DFT results

Q: What does r²SCAN with HSE06 band edges give for niobium at the gallium position (Nb_{Ga}) in luzonite Ga3AlAs4 (an ordered alloy)?
A: The zero phonon line (electron capture at charge +1) is 1.22 eV, the relaxation energy (electron capture at charge +1) is 0.10 eV and the emission width at 300 K (electron capture at charge +1) is 0.17 eV.

Task: estimate the r²SCAN+rVV10 with HSE06 band edges result for molybdenum in an interstitial position (Mo_{i}) in cristobalite-like germanium diselenide in I-42d (remark: a lower state may be missing).
Answer: zero phonon line (hole capture at charge 0) 1.34 eV, relaxation energy (hole capture at charge 0) 0.22 eV, mean phonon energy (hole capture at charge 0) 18 meV, lower bound on the Huang Rhys factor (hole capture at charge 0) 11.9, classical barrier to nonradiative capture (hole capture at charge 0) 1.44 eV and emission width at 300 K (hole capture at charge 0) 0.26 eV